An O atom (bonded to 2 In and 1 Ga; 3.23 Å from the defect) at an O vacancy holding one H (charge +1; as H on metal; the missing O was bonded to 1 In, 1 Ga and 1 Zn; nearest metals Ga at 1.7 Å, Zn at 2.0 Å, In at 2.3 Å, Ga at 2.8 Å and Ga at 3.3 Å) in InGaZnO4 (amorphous, low density, 5.53 g/cm³) was studied in HSE06 on r2SCAN geometries (remark: such values missed their lab check; a learned potential made the glass; includes a lasting rearrangement of the glass), where its quadrupole coupling C_Q of ¹⁷O equals 5.54 MHz.

The reaction O-[C4H12NSi]* + Hf(OtBu)4 → O-Hf(OtBu)3* + [C4H12NSi]OtBu (Hf(OtBu)4 = tetrakis(tert-butoxo)hafnium) at a full inhibitor layer of bis(dimethylamino)dimethylsilane (bound by SiMe2(NMe2)2 + H* → SiC4H12N* + C2H7N; 1.7 per nm²), less one molecule per cell, on amorphous HfO2 with 6.7 OH per nm² (1.19 nm² cell) was studied in HSE06-D3(BJ)//r2SCAN+rVV10 (remark: not checked against measurements; from a constrained structure, not a true saddle; one patch of a glass that a learned potential made), where its transition-state energy (relative to the separated reactants) equals -0.08 eV.